First-principles data

[rev-vdW-DF2//r2SCAN+rVV10] SiO2 (amorphous, free surface OH: 1.4 nm⁻²), etch step (*O)3SiF + HCl(g) → (*O)2SiClF + *OH (HCl breaking the Si-O back bond), Si center, neighbors before reaction F (1.58 Å), O (1.62 Å), O (1.64 Å) and O (1.66 Å), scission of the 1.66 Å bond, 1.45 nm² cell (remark: r2SCAN+rVV10 missed its lab check on barriers; one patch of a glass that a learned potential made; one site of one small amorphous model; the surface is metastable, as it has a lower form): barrier height ΔE‡ above the adsorbed pre-reaction complex = 0.85 eV, E_TS (relative to separated reactants) = 0.55 eV, ΔE‡_rev = 1.48 eV
[r2SCAN+rVV10] Si(100)-(2×1), with one H on each dimer atom, etch step Cl2(g) → Cl (on a further Si) + Cl (on the site's own Si and its neighbour Si), with the surface's Si-Si parted (the first reaction of Cl2 near the Si-H end group's bond of (*Si)2(*SiH)SiH), 1.18 nm² cell (remark: this method missed its lab check on barriers; another bond may react more easily): barrier height measured from the adsorbed state = 0.35 eV, E_TS relative to the separated reactants = 0.09 eV, backward reaction barrier = 1.71 eV, largest cumulative energy rise between any state and a later one on the reaction pathway = 0.35 eV